Computed values

When amorphous Si₀.₇₉C₀.₁₆O₀.₀₅ (2.169 g/cm3) is calculated with r2SCAN+rVV10 (remark: a learned potential made the glass), the Young's modulus of elasticity is 106 GPa, the avg. bond length is 2.207 Å, the formation energy is 0.124 eV/atom and the calculated pressure is -4.6 GPa.

When amorphous silicon zirconium oxynitride (Si₀.₉₃Zr₀.₀₇O₀.₃₄₈N₁.₁₀₁) is calculated with r2SCAN (remark: a learned potential made the glass), the static dielectric constant ε0 is 8.45.